DFT results

## gaseous MnCp(CO)(NH3)⁺, sextet, cation of: ammine(carbonyl)(cyclopentadienyl)manganese
ωB97X-D3(BJ) results
remark: a ground state's spin is unsure
shortest Mn-C distance (center to ligand): 2.310 Å
longest Mn-C distance (center to ligand): 2.421 Å
Mn-N distance: 2.178 Å
C-Mn-Cp angle: 118 degrees
C-Mn-N angle: 99 degrees
Cp-Mn-N angle: 143 degrees